Computed values

- SnGeIn4Se8 (R3m): PBEsol electronic density of states near the Fermi level (within about 0.4 eV) 0.276 states/eV per atom
- Nb4SnC2P (P-6m2, No. 187), Al atom occupying a Sn lattice site (AlSn), 1 of 4 replaced: PBEsol electronic density of states near the Fermi level (within about 0.4 eV) 0.417 states/eV per atom
- NbW3S3Se5 (P3m1, No. 156), neutral S monovacancy (VS) (site 1 of 3), 36-atom host supercell: MS-PBEl electronic density of states near the Fermi level (within about 0.4 eV) 0.302 states/eV per atom
- CsCl-type ruthenium monosilicide (Pm-3m, No. 221), Ti atom occupying a Si lattice site (TiSi), 1 of 16 replaced: HSE06 electronic density of states near the Fermi level (within about 0.4 eV) 0.110 states/eV per atom
- niobium tungsten molybdenum telluride (NbWMo2Te8) (P-6m2, No. 187), As atom occupying a Te lattice site (AsTe) (site 4 of 4), 1 of 32 replaced: r²SCAN+rVV10 (remark: doubtful: the cells may differ in a second way, such as a distortion that only some of them made, so their differences needn't come from the stated change) electronic density of states near the Fermi level (within about 0.4 eV) 0.363 states/eV per atom
- calcium iron nickel carbide (Ca4FeNi2C5) (C2/m, No. 12): LDA (remark: not the ground state) electronic density of states near the Fermi level (within about 0.4 eV) 0.459 states/eV per atom, spin polarization near the Fermi level -50.09 %, largest local spin magnetic moment μ_spin 1.923 μB
- MgZr3Ir2NiGa2 (Amm2, No. 38): HISS electronic density of states near the Fermi level (within about 0.4 eV) 0.397 states/eV per atom
- Y-Rh-Pt compound Y5Rh2Pt (Fmmm, No. 69), neutral Pt monovacancy (VPt), 32-atom host supercell: HSE06 electronic density of states near the Fermi level (within about 0.4 eV) 0.696 states/eV per atom
- BaRh4Sn6 (I-42m): HSE12s electronic density of states near the Fermi level (within about 0.4 eV) 0.240 states/eV per atom
- lanthanum nickel zinc silicide (La2Ni3ZnSi4) (P-4m2, No. 115), neutral interstitial Si (Si_i), 30-atom host supercell: optB88-vdW electronic density of states near the Fermi level (within about 0.4 eV) 0.359 states/eV per atom
- calcium rhodium phosphide (CaRhP) (P213, No. 198), S atom occupying a P lattice site (SP), 1 of 8 replaced: r2SCAN electronic density of states near the Fermi level (within about 0.4 eV) 0.296 states/eV per atom
- orthorhombic platinum silicide (Pnma, No. 62), Mg atom occupying a Si lattice site (MgSi), 1 of 16 replaced: PBEsol electronic density of states near the Fermi level (within about 0.4 eV) 0.223 states/eV per atom
- W3ReS7Se (P3m1, No. 156), Te atom occupying a S lattice site (TeS) (site 7 of 7), 1 of 21 replaced: GFN1-xTB (tight binding) electronic density of states near the Fermi level (within about 0.4 eV) 0.288 states/eV per atom
- Hf2ZrC2N (P-3m1), neutral Zr-on-Hf antisite, 24-atom cell: PBEsol electronic density of states near the Fermi level (within about 0.4 eV) 0.170 states/eV per atom
- hafnium zirconium nickel silicide (Hf2ZrNi4Si4) (C2/m, No. 12), neutral interstitial Si (Si_i), 33-atom host supercell: r²SCAN+rVV10 electronic density of states near the Fermi level (within about 0.4 eV) 0.379 states/eV per atom
- Hf2ZrNbN4 (Pmm2): MS1 electronic density of states near the Fermi level (within about 0.4 eV) 0.317 states/eV per atom